Calculated properties

With r2SCAN+rVV10, we obtain for Be2(BH4)F3 (space group P-1, No. 2) a calculated excess of a free layer's least direct gap over its band gap of 0.00 eV, a depth of a free layer's highest filled level below the vacuum's of 8.79 eV, a step in the vacuum level across a free layer of 0.00 eV, a calculated excess of a free layer's band gap over the crystal's of 0.16 eV and a net moment of a free layer of 0 μB per nm².
Calculations on MgSn2Cl6 (space group R3, No. 146) with r2SCAN+rVV10 yield a magnetic moment of 0.00 μB per atom.
With r2SCAN+U, we obtain for Bi2Mn3O9 (space group P2/m, No. 10) a volume of 15.8 Å³ per atom.
Calculations on Ca5Ag3 (space group I4/mcm, No. 140) with PBE yield a magnetic moment of 0.00 μB per atom.
With HSEsol, we obtain for Ba2LuO3F (space group P4/nmm, No. 129) a magnetic moment of 0.00 μB per atom.
Calculations on Ti5Sn2Se12 (space group C2/m, No. 12) with r2SCAN+rVV10 yield a magnetic moment of 0.00 μB per atom.
Calculations on LiSiBO4 (space group Pc, No. 7) with r2SCAN yield a density of 2.77 g/cm³ and a cohesive energy of 6.17 eV/atom.
Calculations on Ba3Ti2O7 (space group Fmm2, No. 42) with r2SCAN yield a calculated band gap of 2.77 eV.